Computed values

| compound | symmetry | system | functional | remark | result |
|---|---|---|---|---|---|
| TiCl2 | Cm | - | r2SCAN+D3(BJ) | doubtful | mean electron mass 1.22 electron masses |
| HfZr2 | P6/mmm | - | DFT-PBEsol | - | energy of formation -0.04 eV per atom |
| Mo3PdSe8 | R-3 | - | DFT-HSE06 | - | volume 20.0 Å³ per atom |
| (10-10)-oriented YbZnSn surface | P6_3mc | 15.9-Å-thick slab | DFT-r2SCAN | doubtful | surface energy 1.27 J/m² |
| Y2Ge3N4O3 | - | (100) thin film, about 8 Å thick, orientation given in the ordered crystal's axes, with phosphorus in place of the outermost nitrogen | MS-B86bl | - | electron affinity 5.02 eV |
| NiTe | I4/m | (100) surface, 13.6 Å film | DFT-r2SCAN | - | work function 4.58 eV |
| YHfCo4 | F-43m | neutral Hf-on-Y antisite, 24-atom cell | DFT-r2SCAN | doubtful: two programs disagree under PBEsol | net spin moment of the cell 15.44 μB |
| Mn2Co3Ni3 | P4mm | - | PET-OMat-S (machine-learned potential) | - | elastic constant C44 128.6 GPa; Poisson's ratio (Hill average) 0.198 |
| (100)-oriented SrCa4Ag2 surface | P2_1/m | 7.7-Å-thick slab | DFT-PBEsol | - | density of states within about 0.2 eV of the Fermi level 0.818 states/eV per atom |
| Y4As3Te | P6_3/mmc | - | BEEF-vdW | - | density of states within about 0.4 eV of the Fermi level 0.263 states/eV per atom |
| ZnHgSe2 | Cm | - | Stillinger-Weber (force field) | - | volume 25.3 Å³ per atom |
| WMo2STeSe4 | Cm | - | HSE12 | - | calculated band gap 1.54 eV |